Calculated properties

[SOGGA] Ni6SnSe2(100) surface in I4mm, No. 107, 5.5 Å film: density of states within about 0.2 eV of the Fermi level = 0.888 states/eV per atom
[r²SCAN+SOC] Ti5In11 in P4mm, No. 99, point defect Sn_{In} (site 1 of 7), 1 in 22 (remark: doubtful: it includes the strain energy of another functional's geometry): substitution energy = 0.28 eV
[GGA-PBEsol] W2NiB2 in Immm, No. 71: formation energy = -0.50 eV/atom
[GGA-PBEsol] Ti3CoZn2 in P4/mmm, No. 123: volume = 14.1 Å³/atom
[r²SCAN+SOC] La2Ag4ZnGa3 in P-4m2, No. 115, point defect V_{La} (q = 0), 30-atom cell: density of states within about 0.4 eV of the Fermi level = 0.577 states/eV per atom
[r²SCAN] Cu2Al(10-10) surface in P-3m1, No. 164, 3.6 Å film: surface energy = 1.74 J/m2
[HSE] BaZn2AlGe in I4mm, No. 107: density of states within about 0.2 eV of the Fermi level = 0.276 states/eV per atom
[HSE06+D3] Zr2TiS6 in C2/m, No. 12, two-dimensional structure, 1 layer: cleavage energy = 0.25 J/m2